Computed values

When cleavage through a sheet of S on Si sites in the (001) plane of MoSi2 (space group I4/mmm) (C11b structure, 2.44 S per nm² or 1 per 4 primitive cells of the plane, neutral cell, cut between atomic planes 1.33 Å apart, with Si outermost on both sides) is calculated with DFT (r2SCAN), the cohesive stress at a rigid separation of 0.25 Å is 24.0 GPa, the cohesive stress at a rigid separation of 0.45 Å is 29.7 GPa, the cohesive stress at a rigid separation of 0.52 Å is 30.1 GPa, the cohesive stress at a rigid separation of 0.65 Å is 29.1 GPa, the cohesive stress at a rigid separation of 0.9 Å is 24.2 GPa and the cohesive stress at a rigid separation of 1.4 Å is 14.3 GPa.